Calculated properties

Within r2SCAN meta-GGA, an α-uranium disilicide(100) slab (7.7 Å slab) is found to have an average nearest-neighbor distance ⟨dNN⟩ of 2.488 Å, a slab thickness d between the centres of the outermost atoms of 6.137 Å and a shortest interatomic contact of 2.255 Å.